Calculated properties

a collision-limit estimate on ωB97M(2)//PBE0-D3(BJ) run on gas-phase reaction GeMe(NH2)3 → Ge(NH2)3 + Me (remark: not checked against measurements) finished: log10 of an upper bound on the high-pressure rate constant in s⁻¹ (200 °C) = -18.5, log10 of an upper bound on the high-pressure rate constant in s⁻¹ (300 °C) = -12.1, log10 of an upper bound on the high-pressure rate constant in s⁻¹ (400 °C) = -7.6
DFT-r2SCAN run on OsAl in Pm-3m, interstitial N, most stable site, N next to 2 Al and 4 Os, N taken from NH3 with release of H2 (remark: not checked against measurements) finished: solution energy (without zero-point energy) = 2.02 eV, solution energy (with zero-point energy) = 1.61 eV
r2SCAN+rVV10 run on single Rh adatom on α-cristobalite SiO2(101) with 4.9 Si-H per nm², including any reaction with the surface (remark: this method missed its lab check; it reacts with the surface, and a lower structure may well be missing) finished: binding energy against the free atom (positive if bound) = 2.63 eV
LAK on r2SCAN geometries run on In-Ga-Zn oxide (amorphous, 1:4:1 metal atomic ratio), Ga atom (bonded to 4 O at 1.79 to 1.86 Å), defect-free, quenched sample 2 (remark: such values missed their lab check; a learned potential made the glass; the sign means little, as η is near 1) finished: quadrupole coupling C_Q of ⁷¹Ga = -17.6 MHz
transition-state theory on ωB97M-V//r2SCAN+rVV10 run on amorphous Si₃N₄ with 4.3 NH₂ and 4.3 NH per 100 Å² of surface, reaction C5H7O2* + H* → Hacac at a full inhibitor layer of acetylacetone (enol) (bound by Hacac + NH2* → C5H7O2* + NH3; 3.4 per nm²), 1.16 nm² cell (remark: r2SCAN+rVV10 missed its lab check on layers' densities and losses; a higher saddle may lie on the way; from a constrained structure, not a true saddle; its edge-sharing tetrahedra may be unusually reactive; one patch of a glass that a learned potential made; the slab has a lower form; with estimated vibrations) finished: Arrhenius activation energy of the forward reaction (250 °C) = 4.50 eV, log10 of the rate constant of the forward reaction in s⁻¹ (250 °C) = -29.9
DD-r2SCAN run on zinc-blende GaAs in F-43m, Cr on Ga's site, net spin 2 μB at charge +1 and 3 μB at charge 0 (remark: may be a broken-symmetry spin state; such values missed their lab check) finished: emission width at 0 K (electron capture at charge +1) = 0.11 eV
transition-state theory on optB88-vdW//r2SCAN+rVV10 run on bare W(110), reaction [C4H10O3P]H* + Hf(NEtMe)4 → [C4H10O3P]Hf(NEtMe)3* + HNEtMe (Hf(NEtMe)4 = tetrakis(ethylmethylamido)hafnium) at a full inhibitor layer of butylphosphonic acid (bound by BuPO3H2 → PC4H10O3* + ½ H2; 5.4 per nm²), less one molecule per cell,, 1.48 nm² cell, gas at 10 Pa (remark: not checked against measurements; a higher saddle may lie on the way; an unconfirmed saddle; the reference layer relaxed to a lower form; with estimated vibrations) finished: Arrhenius activation energy of the reaction from the adsorbed state (250 °C) = 0.74 eV, log10 of the rate constant of the reaction from the adsorbed state in s⁻¹ (250 °C) = 2.3, log10 of the reaction probability per collision (250 °C) = -9.9
r2SCAN-D4/SMD//B3LYP-D4 with no outer waters run on aqueous conversion of [Hf(NH2O)(OH)3(H2O)2] (distorted pentagonal bipyramidal, singlet, ligand bound by 1 O on N and 1 amine N) to [Hf(NH2O)(OH)3(H2O)] (trigonal prismatic, singlet, ligand bound by 1 O on N and 1 amine N), balanced by liquid water; ligand, in any protonation state: hydroxylamine (remark: not checked against measurements) finished: standard Gibbs energy change at 25 °C = 8.0 kJ/mol
LAK + Landauer transport run on hcp Ru(0001) / 4 atomic planes of hcp Ti(0001) / fcc Rh(111) junction, listed from the bottom up, matched at 16:13:16 surface cells, strained by up to 1.2%, each crystal's close-packed rows turned from the last one's by 14° then 14° (remark: the same calculation in r2SCAN missed its lab check on sharp joins of pure metals; an idealized interface) finished: specific resistance = 2.35 fΩ m², mean electron reflection probability (incident from the lower Ru) = 79.5 %, mean electron reflection probability (incident from the upper Rh) = 84.3 %, Landauer conductance per area = 0.3486 ×10¹⁵ S/m²
PBE0-D3(BJ) run on gaseous SiI3OCH(CH3)2 finished: longest Si-I distance = 2.44 Å
detailed balance with unit sticking on RPBE//rev-vdW-DF2 run on MoO₂I₂ adsorbate on Mo(111) (remark: the same calculation in rev-vdW-DF2 missed its lab check on binding energies; a bond is so stretched that an adsorbate may be little more than its pieces; some starts fell apart, so it may be short-lived) finished: log10 of the desorption rate constant in s⁻¹ (200 °C) = -36.9, log10 of the desorption rate constant in s⁻¹ (300 °C) = -27.3, log10 of the desorption rate constant in s⁻¹ (400 °C) = -20.6
r2SCAN+rVV10 run on bare CoSi2(111), ending in a Si-Co-Si trilayer, surface Si atom (bonded to 3 Co, and to O of the adsorbate; 0.1 Å above the adsorbate-free surface's top heavy atom) beside intact adsorbed HCHO, coverage 0.91 per nm² finished: shortest bond length Si-Co = 2.22 Å, longest bond length Si-Co = 2.39 Å, bond length Si-O (to the adsorbate) = 1.74 Å
transition-state theory on ωB97M-V//r2SCAN+rVV10 run on amorphous InGaZnO₄ surface bearing 6.9 OH groups per nm², reaction MoO2Cl2 → MoO2Cl* + Cl* at a full inhibitor layer of (dimethylamino)trimethylsilane (bound by SiMe3(NMe2) + H* → SiC3H9* + C2H7N; 3.4 per nm²), less one molecule per cell,, 1.16 nm² cell, gas at 10 Pa (remark: not checked against measurements; one patch of a glass that a learned potential made; the slab has a lower form; with estimated vibrations) finished: log10 of the forward rate per site in s⁻¹, ignoring the reverse reaction (400 °C) = 4.2
DFT-r2SCAN run on cubic TaC in Fm-3m, V_Ta–Cl complex, Cl next to 5 Ta and 9 C, host C displaced off the lattice sites (remark: rough, from a coarse k-mesh) finished: relaxation volume = 6.3 Å³
r2SCAN+rVV10 run on slab model of the orthorhombic Pca21 ZrO₂ (011) surface (free-standing, 8 cation layers), polar axis c, 1×2 cell, with 1 × (O²⁻ added on the positive face and O²⁻ taken off on the negative face) per 76 Å² cell (remark: not checked against measurements) finished: mean bond length in cation layer 1 (counted from the polarization's positive face) = 2.082 Å, mean bond length in cation layer 2 (counted from the polarization's positive face) = 2.160 Å, mean bond length in cation layer 3 (counted from the polarization's positive face) = 2.162 Å, mean bond length in cation layer 4 (counted from the polarization's positive face) = 2.154 Å, mean bond length in cation layer 5 (counted from the polarization's positive face) = 2.148 Å, mean bond length in cation layer 6 (counted from the polarization's positive face) = 2.144 Å
rev-vdW-DF2 run on SiH₂Cl₂(ads) on PtSi(011) (b < a < c setting) with outermost Si layer (remark: this method missed its lab check) finished: adsorption energy (negative if bound) = -0.36 eV, formation energy (against HCl(g), SiH4(g) and H2(g)) = -1.95 eV
LAK on r2SCAN geometries run on amorphous oxide of In and Zn in the atomic ratio 2:1, O atom (neighbours In at 2.12 Å (which has 5 O), In at 2.13 Å (3 O), Zn at 2.19 Å (5 O), In at 2.23 Å (6 O); 2.92 Å from the defect) at an O vacancy holding one H (charge 0; as H on metal; the missing O was bonded to 3 In; nearest metals In at 1.7 Å, Zn at 2.4 Å, In at 2.5 Å, Zn at 2.5 Å and Zn at 3.2 Å) (remark: a learned potential made the glass; the structure isn't a minimum in HSE06; it may ionize in a larger cell; this form is never the stable one in HSE06) finished: net s spin on the atom (in its PAW sphere) = 0.003 electrons, net p spin on the atom (in its PAW sphere) = 0.039 electrons
CCSD(T)//ωB97X-D3(BJ) run on gas-phase dissociative electron attachment e⁻ + CH2(SiMe3)2 → CH2SiMe3 + SiMe3⁻, parent molecule: bis(trimethylsilyl)methane (remark: not checked against measurements) finished: thermochemical threshold energy at 0 K = 3.04 eV
DFT-r2SCAN run on amorphous In-Zn oxide (In:Zn = 1:1), H atom (neighbours Zn at 1.73 Å (which has 3 O), In at 2.14 Å (5 O), In at 2.23 Å (5 O); nearest O at 2.67 and 2.71 Å) at an O vacancy holding one H (charge +1; as H on metal; the missing O was bonded to 3 In and 1 Zn; nearest metals Zn at 2.0 Å, In at 2.2 Å, In at 2.2 Å, In at 2.7 Å and Zn at 3.3 Å) (remark: such values missed their lab check, which had only other elements; a learned potential made the glass) finished: quadrupole coupling C_Q of ²H = 0.033 MHz, field-gradient asymmetry η = 0.59
rev-vdW-DF2//r2SCAN+rVV10 run on hydrogen-terminated silicon (110) with one Si-H bond per top-layer atom, etch step (*Si)SiF3 + HF(g) + NH3(g) → *SiH + NH3(g) + SiF4(g) (HF breaking the last Si-Si back bond, with NH3 as the proton's relay; once the site has reacted with 2 HF), 1.25 nm² cell (remark: r2SCAN+rVV10 missed its lab check on barriers) finished: activation barrier (from an intermediate) = 0.43 eV, transition-state energy (relative to the separated reactants) = -0.41 eV, overall barrier (largest rise from any state to a later one, desorption included) = 0.51 eV
rev-vdW-DF2 run on bare Ta(110), ordered monolayer of the carboxylic acid C13H26O2 (R-COOH → RCOO* + ½ H2, R = dodecyl), 5.21 molecules per nm², 2 per cell (remark: not checked against measurements; a carboxylate has bent over, and binds through its carbon too) finished: reaction energy per molecule (from the uncoated surface and the gas, negative if favourable) = -3.53 eV, reaction energy per area (from the uncoated surface and the gas, negative if favourable) = -18.4 eV/nm²
r2SCAN ΔSCF on r2SCAN+rVV10 geometries run on hydroxylated w-ZnO(0001) with a bridging OH coverage of 5.6 nm⁻², surface Zn atom (bonded to 4 O; 1.3 Å below the adsorbate-free surface's top heavy atom; one of 2 alike) beside reacted HBr (split into Br (on Zn) and H (on O)), coverage 0.92 per nm² (remark: its lab check passed, but had no case like this; the slab has an unscreened polarization field; the slab's own field lowers the top's lines by roughly 0.2 eV against the substrate's; other products may be lower) finished: core-level Zn 2p3/2 binding-energy shift (relative to the substrate's own line) = 0.49 eV, initial-state part of the Zn 2p3/2 shift (relative to the substrate's own line) = 0.29 eV
PBEsol on rescaled r2SCAN geometries run on cubic Rh in Fm-3m, freestanding 3.08 nm (111) film, 14 atomic layers, 300 K, current along [10-1] (remark: not checked against measurements; functionals differ widely on its moments) finished: ballistic conductance per width = 73.5 G₀/nm, ballistic conductance per cross-sectional area = 1.86 ×10¹⁵ S/m², ratio to the bulk's ballistic conductance per area = 0.801, ratio to the bulk's conductivity (at the same constant relaxation time) = 0.660
DFT-r2SCAN run on Cl substituting for Sc at the Σ5 (310)[001] symmetric tilt grain boundary in L1_2-Al₃Sc, one solute atom per 1.06 nm² (remark: not checked against measurements) finished: segregation energy from a substitutional site in bulk Al3Sc (negative if bound) (most stable site) = -1.96 eV